| compound | space group | system | method | Bader charge on Ar for defect charge state q = 0 [e] |
|---|---|---|---|---|
| orthorhombic Sb2Se3 | Pnma | interstitial Ar | r2SCAN+rVV10 | -0.08 |